Computed values

compound  space group  case  theory  remark  result
Al2Ge2O7  C2/c  mobile holes (h⁺)  HSE06+SOC  The holes are so heavy that they may hop rather than move in bands, which the calculation assumes  Seebeck coefficient (1e+18 cm⁻³ doping, 300 K) 718 μV K⁻¹; Seebeck coefficient (1e+19 cm⁻³ doping, 300 K) 520 μV K⁻¹; Seebeck coefficient (1e+20 cm⁻³ doping, 300 K) 323 μV K⁻¹; Seebeck coefficient (1e+21 cm⁻³ doping, 300 K) 139 μV K⁻¹
GaAuZn2Te4  I-42m  -  r2SCAN+rVV10  -  vibrational free energy at 50 K 21 meV per atom; vibrational free energy at 100 K 14 meV per atom; vibrational free energy at 200 K -14 meV per atom; vibrational free energy at 298 K -54 meV per atom; vibrational free energy at 600 K -219 meV per atom; vibrational free energy at 1000 K -498 meV per atom
NbLuO4  C2/m  -  r2SCAN  -  high-frequency dielectric constant ε∞ 4.05; ionic dielectric constant 41.0; refractive index n 2.01; optical anisotropy Δn 0.153; below-gap reflectance 0.113; electronic dipole polarizability 10.7 Å³ per formula unit
NdTaO4  P2/c  at 300 K  r2SCAN  -  a-axis lattice thermal conductivity of a single 100 nm grain 4.9 W/m-K; κL along b in a single 100 nm grain 3.9 W/m-K; c-axis lattice thermal conductivity of a single 100 nm grain 5.3 W/m-K
BaYAgTe3  Cmcm  at 300 K  r2SCAN+rVV10  -  lattice contribution to the thermal conductivity 1.4 W/m-K; isotope-pure lattice thermal conductivity (LTC) 1.4 W/m-K; phonon thermal conductivity for a grain size of 100 nm 1.1 W/m-K; lattice contribution to the thermal diffusivity 1.1 mm²/s; heat capacity at constant volume (Cv) 1.27 MJ/(m³ K); Cv-weighted anharmonic phonon linewidth as % of frequency 2.3
CeB4O8H2Cl  Cc  -  r2SCAN+U and HSE06  -  largest longitudinal piezoelectric stress constant 0.22 C m⁻²; longitudinal piezoelectric d constant maximised over direction 2.7 pC/N; maximum shear piezoelectric charge constant 4.8 pC/N; magnitude of the hydrostatic piezoelectric coefficient dh 1.2 pC/N; max. longitudinal piezo voltage constant g 42.4 mV m/N; maximum piezoelectric coupling k² for the thickness mode 0.7 %
Al16Rh7Sc6  Fm-3m  -  r2SCAN  -  bulk resistivity at room temperature 94.0 micro-ohm cm
Cr5MgS8  I-4m2  evaluated at temperature T = 300 K  r2SCAN  -  a-axis lattice thermal conductivity of a single 100 nm grain 6.2 W/m-K; κL along b in a single 100 nm grain 6.2 W/m-K; c-axis lattice thermal conductivity of a single 100 nm grain 4.8 W/m-K